DFT results

Compound & System & Method & Remark & Result \\
\hline
gas-phase reaction InF → In + F & - & ωB97M-V//PBE0-D3(BJ) & not checked against measurements; spin-orbit coupling is treated only roughly & BDE_298 519.2 kJ/mol; ΔG (298 K, 1 bar) 491 kJ/mol; ΔG (500 K, 1 bar) 471 kJ/mol; ΔG (700 K, 1 bar) 450 kJ/mol \\
gas-phase reaction Co(CO)3 → Co(CO)2 + CO & - & CCSD(T)//PBE0-D3(BJ) & - & BDE_298 121.5 kJ/mol \\
gas-phase reaction RhCp(CO)(SMe2) → RhCp(SMe2) + CO & - & PBE0-D3(BJ) & not checked against measurements; a ground state's spin is unsure & BDE_298 241.4 kJ/mol; reaction entropy ΔSr (298 K, 1 bar) 182 J/(mol K) \\
gas-phase reaction LaHCl2 → LaCl2 + H & - & ωB97M-V//PBE0-D3(BJ) & not checked against measurements & BDE_298 298.7 kJ/mol; ΔG (298 K, 1 bar) 269 kJ/mol; ΔG (500 K, 1 bar) 249 kJ/mol; ΔG (700 K, 1 bar) 228 kJ/mol \\
the gas-phase reaction Hf(NMe2)4(NHMe2) → Hf(NMe2)4 + HNMe2 & - & PBE0-D3(BJ) & not checked against measurements & BDE_298 54.5 kJ/mol; reaction entropy ΔSr (298 K, 1 bar) 196 J/(mol K) \\
gas-phase reaction SbH2(OiPr) → SbH2 + OiPr & - & ωB97M-V//PBE0-D3(BJ) & not checked against measurements & BDE_298 269.2 kJ/mol; ΔG (298 K, 1 bar) 220 kJ/mol; ΔG (500 K, 1 bar) 186 kJ/mol; ΔG (700 K, 1 bar) 152 kJ/mol \\
the gas-phase reaction BiCl2(OtBu) → BiCl2 + OtBu & - & CCSD(T)//PBE0-D3(BJ) & not checked against measurements & BDE_298 264.3 kJ/mol \\
gas-phase reaction Fe(CO)3 → Fe(CO)2 + CO & - & ωB97M(2)//PBE0-D3(BJ) & this method missed its lab check & BDE_298 187.5 kJ/mol \\
the gas-phase reaction In(nBu)Cl2 → InCl2 + nBu & - & r2SCAN-D4//PBE0-D3(BJ) & not checked against measurements & BDE_298 224.9 kJ/mol \\
gas-phase reaction SnF4(NCMe) → SnF4 + MeCN & NCMe: acetonitrile & PBE0-D3(BJ) & not checked against measurements & BDE_298 70.2 kJ/mol; reaction entropy ΔSr (298 K, 1 bar) 130 J/(mol K) \\
gas-phase reaction Si(vinyl)4 → Si(vinyl)3 + vinyl & - & PBE0-D3(BJ) & not checked against measurements & BDE_298 376.4 kJ/mol; reaction entropy ΔSr (298 K, 1 bar) 181 J/(mol K) \\
gas-phase reaction AlCl2(dmae) → AlCl2 + dmae & dmae: 2-dimethylaminoethoxo & ωB97M(2)//PBE0-D3(BJ) & not checked against measurements & BDE_298 603.2 kJ/mol \\
gas-phase reaction Sb(vinyl)Cl2 → SbCl2 + vinyl & - & CCSD(T)//PBE0-D3(BJ) & not checked against measurements & BDE_298 276.9 kJ/mol \\
gas-phase reaction SiF(OMe)3 → SiF(OMe)2 + OMe & - & ωB97M(2)//PBE0-D3(BJ) & not checked against measurements & BDE_298 520.5 kJ/mol \\
the gas-phase reaction MoO(OiPr)4 → MoO(OiPr)3 + OiPr & - & ωB97M-V//PBE0-D3(BJ) & not checked against measurements & BDE_298 262.3 kJ/mol; ΔG (298 K, 1 bar) 197 kJ/mol; ΔG (500 K, 1 bar) 151 kJ/mol; ΔG (700 K, 1 bar) 105 kJ/mol \\
gas-phase reaction In(NH2)(NMe2)2 → In(NH2)(NMe2) + NMe2 & - & ωB97M(2)//PBE0-D3(BJ) & not checked against measurements & BDE_298 242.1 kJ/mol \\
gas-phase reaction SiF3(OSiH3) → SiF3 + OSiH3 & - & ωB97M-V//PBE0-D3(BJ) & not checked against measurements & BDE_298 599.8 kJ/mol; ΔG (298 K, 1 bar) 554 kJ/mol; ΔG (500 K, 1 bar) 520 kJ/mol; ΔG (700 K, 1 bar) 486 kJ/mol \\
the gas-phase reaction AlMe2(NiPr2) → AlMe2 + NiPr2 & - & ωB97M-V//PBE0-D3(BJ) & not checked against measurements & BDE_298 396.9 kJ/mol; ΔG (298 K, 1 bar) 339 kJ/mol; ΔG (500 K, 1 bar) 299 kJ/mol; ΔG (700 K, 1 bar) 261 kJ/mol \\
gas-phase reaction AlCl3(NMe3) → AlCl3 + NMe3 & - & ωB97M(2)//PBE0-D3(BJ) & this method missed its lab check & BDE_298 185.7 kJ/mol \\
the gas-phase reaction W(CO)5(thf) → W(CO)4(thf) + CO & thf: tetrahydrofuran & ωB97M(2)//PBE0-D3(BJ) & this method missed its lab check & BDE_298 158.8 kJ/mol \\
gas-phase reaction IrCp(CO)(NH3) → IrCp(CO) + NH3 & - & ωB97M(2)//PBE0-D3(BJ) & not checked against measurements; a ground state's spin is unsure & BDE_298 164.5 kJ/mol \\
gas-phase reaction YCp3(PH3) → YCp3 + PH3 & - & r2SCAN-D4//PBE0-D3(BJ) & not checked against measurements & BDE_298 50.2 kJ/mol \\
gas-phase reaction Ti(NMe2)3(hfac) → Ti(NMe2)3 + hfac & hfac: hexafluoroacetylacetonato & ωB97M-V//PBE0-D3(BJ) & not checked against measurements & BDE_298 449.5 kJ/mol; ΔG (298 K, 1 bar) 383 kJ/mol; ΔG (500 K, 1 bar) 336 kJ/mol; ΔG (700 K, 1 bar) 289 kJ/mol \\
gas-phase reaction ZrF(OH)3 → ZrF(OH)2 + OH & - & ωB97M-V//PBE0-D3(BJ) & not checked against measurements & BDE_298 526.6 kJ/mol; ΔG (298 K, 1 bar) 483 kJ/mol; ΔG (500 K, 1 bar) 455 kJ/mol; ΔG (700 K, 1 bar) 428 kJ/mol \\